Calculated properties

TiB2 (P6/mmm), Sn dissolved, rich limits from the elemental reference phases or the onset of spontaneous vacancy formation, neglecting secondary compound phases by optB86b-vdW on r2SCAN geometries (remark: the same calculation in r2SCAN missed its lab check; may not be converged with the cell's size; this route is in doubt) -> activation energy for Ti-vacancy-mediated diffusion at equilibrium under Ti-rich conditions, referenced to the most stable site 10.97 eV, equilibrium activation energy Q for diffusion via Ti vacancies in the B-rich limit, measured from its lowest-energy site 7.07 eV
TiC (Fm-3m), Y dissolved, rich limits from the elemental reference phases or the onset of spontaneous vacancy formation, neglecting secondary compound phases by optB86b-vdW on r2SCAN geometries (remark: the same calculation in r2SCAN missed its lab check; this route is in doubt) -> activation energy for Ti-vacancy-mediated diffusion at equilibrium under Ti-rich conditions, referenced to the most stable site 9.55 eV, equilibrium activation energy Q for diffusion via Ti vacancies in the C-rich limit, measured from its lowest-energy site 8.69 eV